Y2W2O7 in I41/a was studied in r2SCAN+U, with HSE06's ε∞, where its frequency of the highest optical mode at the Γ point (LO–TO splitting included) equals 763 cm-1 and its highest principal index of refraction equals 2.46. Within Boltzmann equation in r2SCAN+rVV10, ordered CdTe₀.₂₅S₀.₇₅ in Pmn2₁, orthorhombic is found to have a relative coherence contribution to the lattice thermal conductivity at room temperature (BTE, r2SCAN) of 2.86 %, a highest-to-lowest directional ratio of lattice thermal conductivity κl at room temperature obtained by solving the BTE with r2SCAN force constants of 1.21, a lattice contribution to the thermal conductivity along the least conducting axis at room temperature, calculated by solving the BTE with the r²SCAN functional of 3.49 W/m-K, a ⟨Γ/ω⟩ (phonon BTE, r2SCAN, 300 K) of 1.44 % and an orientation-averaged phonon thermal conductivity at room temperature from r²SCAN Boltzmann transport calculations of 3.81 W/m-K. Within r2SCAN, from the Fermi surface, C₂TaZr in R3̄m, rhombohedral is found to have an average plasma frequency of 6.24 eV. the Bi₃In₅(310) surface in I4/mcm, tetragonal was studied in r2SCAN+rVV10, where its workfunction equals 4.2 eV. cubic BAs in F-43m was studied in DFT (r2SCAN), where its r2SCAN electron-phonon coupling constant λ at a doping of 0.1 holes per atom equals 0.36, its ω_log (r2SCAN, 0.1 holes/atom) equals 48.3 meV, its anisotropic Tc at a doping of 0.1 holes per atom (r2SCAN) equals 0.9 K and its r2SCAN Tc for p-type doping of 0.1 holes per atom equals 0.9 K. CdAlON in Pmc21 was studied in DFT (r2SCAN), where its mean atomic volume equals 13 A^3/atom. Within r2SCAN+rVV10, Bi₂BrS₄Sc in C2/m, monoclinic is found to have a modulus of rigidity of 25 GPa and a modulus of elasticity of 62 GPa. Within hybrid DFT (HSE06), NdBiAl2O6 in R3 (remark: 4f levels left out) is found to have a calculated bandgap energy of 4.3 eV.